Calculated properties

Compound; Symmetry; Theory; DOS within ~0.2 eV of EF [states/eV per atom]; Hill-averaged shear modulus GH [GPa]; Isotropic Young's modulus in the Voigt–Reuss–Hill (VRH) scheme [GPa]; Elastic stiffness coefficient c11 [GPa]; Elastic stiffness coefficient c12 [GPa]; Elastic stiffness coefficient c44 [GPa]
LaIn3; Pm-3m; r²SCAN+SOC; 0.504; 30.79; 77.83; 93.07; 35.90; 32.35